Simulation summary

## WSe2, sheet, two layers, turned 180°, Se over a hollow
DFT-LDA results
conduction band minimum below the vacuum level: 3.87 eV

## ZrS2, sheet, two layers, parallel, S over a deeper S
r2SCAN meta-GGA results
conduction band minimum below the vacuum level: 5.37 eV

## STeW, 2D sheet, 180°-twisted bilayer with S in the hollow position
HSE06@PBE results
remark: doubtful
conduction band minimum below the vacuum level: 2.75 eV

## Bi2Se2Te, 2D sheet, double layer, interlayer rotation 180°, Se–Se eclipsed across the interface
HSE06@PBE results
conduction band minimum below the vacuum level: 4.51 eV

## SSeW, 2D sheet
PBE+D3(BJ) results
remark: doubtful
conduction band minimum below the vacuum level: 3.24 eV

## S2W, 2D sheet, double layer, interlayer rotation 180°, S–S eclipsed across the interface
r2SCAN+rVV10 results
conduction band minimum below the vacuum level: 3.92 eV

## PbSe, sheet, two layers, turned 180°, Pb over Pb
DFT-LDA results
remark: doubtful
conduction band minimum below the vacuum level: 5.64 eV

## PtSe2, 2D sheet, two monolayers in the same orientation, selenium above selenium
r2SCAN+rVV10 results
conduction band minimum below the vacuum level: 4.61 eV

## HfSSe, sheet, two layers, turned 180°, S over S
rSCAN results
remark: doubtful
conduction band minimum below the vacuum level: 5.13 eV

## BiSbTe3, 2D sheet, double layer, interlayer rotation 180°, Te–Te eclipsed across the interface
PBE+D3 results
remark: doubtful
conduction band minimum below the vacuum level: 4.33 eV

## Bi2MnTe4, 2D sheet
DFT-LDA results
conduction band minimum below the vacuum level: 4.49 eV

## InS, sheet
DFT-LDA results
conduction band minimum below the vacuum level: 4.89 eV

## GaS, sheet, two layers, parallel, S over Ga
vdW-DF-cx results
conduction band minimum below the vacuum level: 4.00 eV

## ordered InSe0.5S0.5, 2D sheet
r2SCAN+D3(BJ) results
remark: doubtful
conduction band minimum below the vacuum level: 4.41 eV

## GaSe, sheet, two layers, parallel, Se over a hollow
r2SCAN meta-GGA results
conduction band minimum below the vacuum level: 3.78 eV

## BiSbSeTe2, 2D sheet
PBE+D3(BJ) results
remark: doubtful
conduction band minimum below the vacuum level: 4.34 eV

## BP, sheet, two layers, turned 180°, B over B
revTPSS results
conduction band minimum below the vacuum level: 4.63 eV

## Bi2SeTe2, 2D sheet, double layer, interlayer rotation 180°, Te–Te eclipsed across the interface
revPBE+D3(BJ) results
remark: doubtful
conduction band minimum below the vacuum level: 4.78 eV

## InGaSe2, sheet, two layers, turned 180°, Se over a hollow
r2SCAN+rVV10 results
remark: doubtful
conduction band minimum below the vacuum level: 4.63 eV

## GaSSbSe2, 2D sheet
DFT-LDA results
remark: doubtful
conduction band minimum below the vacuum level: 4.89 eV

## CdCl2, sheet, two layers, parallel, Cl over a deeper Cl
HSE03 results
conduction band minimum below the vacuum level: 3.85 eV

## O2Sn, 2D sheet, bilayer, 180° twist, O on top of Sn
GGA-PBEsol results
remark: doubtful
conduction band minimum below the vacuum level: 6.06 eV

## HfSe2, 2D sheet, 180°-twisted bilayer with Se in the hollow position
optB86b-vdW results
conduction band minimum below the vacuum level: 5.70 eV

## Sb2SeTe2, 2D sheet, two monolayers in the same orientation, tellurium above tellurium
PBE+D3(BJ) results
remark: doubtful
conduction band minimum below the vacuum level: 4.90 eV

## AlCdInS4, 2D sheet, bilayer, 0° twist, S over deeper-lying S
r2SCAN+rVV10 results
remark: doubtful
conduction band minimum below the vacuum level: 3.95 eV

## MoSe2, 2D sheet
PBE+D2 results
conduction band minimum below the vacuum level: 3.90 eV

## CaCl2, sheet, two layers, parallel, Cl over Cl
HSE06@PBE results
conduction band minimum below the vacuum level: 1.80 eV

## MoS2, sheet, two layers, turned 180°, S over Mo
HSE03 results
conduction band minimum below the vacuum level: 4.11 eV

## ordered In0.5Ga0.5Se0.5Te0.5, 2D sheet, bilayer, parallel stacking, Se above a hollow site
PBE+D3(BJ) results
remark: doubtful
conduction band minimum below the vacuum level: 4.58 eV

## BrGeI, 2D sheet, double layer, interlayer rotation 180°, I–I eclipsed across the interface
HSE06 hybrid DFT results
remark: doubtful
conduction band minimum below the vacuum level: 4.23 eV

## S2Sn, 2D sheet, two monolayers in the same orientation, sulfur above sulfur
HSE06+D3(BJ) results
conduction band minimum below the vacuum level: 4.99 eV

## Se2SnZn, 2D sheet, two monolayers in the same orientation, selenium above selenium
HSE03 results
remark: doubtful
conduction band minimum below the vacuum level: 5.63 eV